Simulation summary

Task: estimate the r2SCAN ΔSCF on r2SCAN+rVV10 geometries result for a surface Pt atom (bonded to 9 Pt, and to C of the adsorbate; 0.2 Å above the adsorbate-free surface's top heavy atom; one of 2 alike) beside reacted InMe3 (split into CH3In (on Pt) and 2 × CH3 (on Pt)) on clean (111) surface of platinum (surface coverage 0.94 nm⁻²) (remark: its lab check passed, but had no case like this; other products may be lower).
Answer: Pt 4f7/2 BE (vs. E_F, one-point calibration to experiment) 71.54 eV, Pt 4f7/2 binding energy shift relative to the substrate peak 0.48 eV, initial-state contribution to the Pt 4f7/2 core-level shift relative to the substrate peak 0.02 eV and final-state term of ΔE_B(Pt 4f7/2) relative to the substrate peak 0.46 eV